ScInGa2N4 (space group Pm) (+3% uniaxial strain along [100]) was studied in DFT-PBE (remark: without LO-TO splitting), where its highest Γ-point phonon frequency equals 624 cm⁻¹.